DFT results

tin platinum telluride Sn2PtTe6 in P-3m1, -1.2% biaxial strain in the (10-10) plane
functional: LDA
near-Fermi-level density of states (DOS, window half-width ≈ 0.2 eV): 0.415 states/eV per atom

Ag3TeO3F3 in R3
functional: TASK
calculated energy gap: 1.11 eV

W4Se5Te3 in Cm, +3.6% uniaxial strain along [010], other dimensions held
functional: LDA
average electron effective mass: 0.48 m₀

niobium vanadium nitride Nb2VN3 in R32
functional: MS2
near-Fermi-level density of states (DOS, window half-width ≈ 0.2 eV): 0.107 states/eV per atom

ZrPt2Si3 in I4/mmm
functional: MACE-MPA-0 (machine-learned potential)
lowest ω_opt(Γ) (< 0 if imaginary): -143.6 1/cm

SrCu2SiS4 in I-42m
functional: PBEsol
volume per atom: 19.2 Å^3/atom

C20H12N4NiS8 in P-1, at 1 GPa
functional: LDA
calculated energy gap: 0.00 eV

alpha-dibismuth triselenide, +1% uniaxial strain along [11-20], other dimensions held
functional: LDA
calculated energy gap: 0.35 eV
expt.: unstrained Bi2Se3 (tetradymite, R-3m): band gap 0.27 eV (298 K)

rubidium gold arsenide RbAu2As in Cmcm
functional: PET-MAD-S 1.6+D3(BJ) (machine-learned potential)
remark: without LO-TO splitting
ω_max(Γ): 276 1/cm

C20H13Br2N in P-1
functional: rVV10
Voigt–Reuss–Hill shear modulus: 2.72 GPa
Young's modulus (Voigt–Reuss–Hill average): 7.49 GPa
isotropic Poisson ratio (VRH): 0.377

Cr6InSi in Pm-3, +2% biaxial strain in the (001) plane, other dimensions held
functional: r2SCAN
average nearest-neighbour interatomic distance: 2.116 angstrom
d_min(Si–first shell): 2.523 angstrom
longest Si bond length in the first coordination shell: 2.559 angstrom

KS3 in C2
functional: HSE06
calculated min. direct gap: 2.739 eV
hole effective mass (harmonic mean over directions): 1.743 m₀